Calculated properties

Task: estimate the PBEsol result for tungsten replacing tantalum (W_Ta) in MgTiTa (P4/nmm) (site fraction 1/8).
Answer: DOS near E_F (about ±0.4 eV) 0.968 states/eV per atom

Task: estimate the HSE06 result for the (101) face of BaBe2N2 (I4/mcm) (t_film = 9.3 Å).
Answer: calculated band gap E_g 2.44 eV

Q: What does CAM-B3LYP give for Y2C3N6 (R-3c)?
A: The calculated band gap E_g is 8.24 eV.

Q: What does r²SCAN+SOC give for the (10-10) face of TaNbN2 (P-62m) (t_film = 5.9 Å) (remark: doubtful: it includes the strain energy of another functional's geometry)?
A: The surface energy σ is 3.24 J m-2.

Q: What does BEEF-vdW give for germanium replacing aluminum (Ge_Al) (site 3 of 3) in Ca2MgAu3Al4 (C222) (site fraction 1/12) (remark: doubtful: it includes the strain energy of another functional's geometry)?
A: The substitutional energy is -0.31 eV.

Q: What does HSE06 give for niobium replacing tungsten (Nb_W) in HfWTi2O8 (P-4m2) (site fraction 1/4) (remark: doubtful)?
A: The substitutional energy is -3.72 eV.

Task: estimate the PBEsol result for silicon replacing bismuth (Si_Bi) in AuBiOS (Cmme) (site fraction 1/8).
Answer: substitutional energy -0.59 eV

Task: estimate the PBEsol result for Cr4AgZnSe8 (F-43m).
Answer: formation energy per atom -0.46 eV/atom